When La(OH)3·H2O in Cm is calculated with r²SCAN+rVV10, the formation energy is -1.78 eV per atom.

When ZnCd2AsI3 in Amm2 is calculated with r2SCAN, the formation energy is -0.55 eV per atom.

We ran PBE on AuPdCs3 in Pnma and found that its formation energy is -0.08 eV per atom.

We ran r2SCAN on HgMg2Ce in P4/nmm and found that its formation energy is -0.31 eV per atom.

We ran PBE on TiFeCs2O4 in I-4 and found that its formation energy is -2.00 eV per atom.

When MgH6C2O6S2 in P-3 is calculated with r²SCAN+rVV10, the formation energy is -1.08 eV per atom.

When AlTlAs2O6 in R3 is calculated with r²SCAN+rVV10, the formation energy is -1.74 eV per atom.

When MgAl2S4 in I-4 is calculated with r2SCAN, the formation energy is -1.40 eV per atom.

We ran HSEsol on rubidium lead trifluoride in I4/mcm and found that its formation energy is -2.52 eV per atom.

When diyttrium tritelluride in Fddd is calculated with r²SCAN+rVV10, the formation energy is -1.69 eV per atom.

We ran r²SCAN+D4 on YTiSi in P4/nmm (no spin) and found that its formation energy is -0.72 eV per atom.

We ran r2SCAN on Pd2FeTe2 in Ibam (no spin) and found that its formation energy is -0.11 eV per atom.